Computed values

Na2BrCl (P4/mmm), (110) surface, 5.8 Å film by DFT-PBEsol => surface formation energy 0.14 J/m2
yttrium tantalate (YTaO4) (#4), (001)-oriented surface, 5.4 Å film by DFT-PBE => calculated band gap 2.36 eV; vs measured: bulk YTaO4 (phase not stated): optical gap = 5.2 eV (luminescence excitation spectrum)
Pt3NiSiGe3 (#6) by DFT-PBEsol => lattice constant a 5.555 Å, lattice constant b 3.614 Å, length of lattice vector c 6.031 Å, conventional-cell β 90.21 deg
ordered Ga0.6Al0.4P (#160), (11-20)-oriented surface, 7.8 Å film by DFT-PBE => EA 4.20 eV
copper diphosphide (CuP2) (#14), (110)-oriented surface, 10.6 Å film by DFT-PBEsol => vacuum work function 4.72 eV
Si2GeO6 (#5) by PBE0@PBE => calculated largest spacing between adjacent energy levels near the Fermi level 7.472 eV, calculated E_gap (HOMO-LUMO) 7.472 eV
ordered GeS0.5Te0.5 (#8), (010)-oriented surface, 8.1 Å film by DFT-PBE => IP 4.95 eV
GaAl2BSb4 (#156), substitutional Ge impurity at the Al site (Ge_{Al}) (site 1 of 2), 1 in 8 by DFT-PBE => D(E) averaged from about 0.4 eV below to about 0.4 eV above E_F 0.130 states/eV per atom
Cd2Zn3S4Te (#160) by Stillinger-Weber (force field) => modulus of rigidity (Hill average) 34.69 GPa, Young's modulus E in the Hill approximation 91.99 GPa, single-crystal elastic constant C11 152.8 GPa, single-crystal elastic constant C12 71.87 GPa, single-crystal elastic constant C13 57.34 GPa, single-crystal elastic constant C33 122.6 GPa
Be2Zn3Se2Te3 (#8) by HSEsol => calculated band gap 1.65 eV
Ag12Sn3Sb (#25), neutral Ag-site vacancy (V_{Ag}) (site 5 of 8), 32-atom cell by DFT-r2SCAN => average nearest-neighbor outward relaxation at the defect site -0.035 Å, max. displacement of host atoms 0.081 Å
TaW3Si8 (#65), (010)-oriented surface, 11.8 Å film by DFT-PBE => vacuum work function 4.42 eV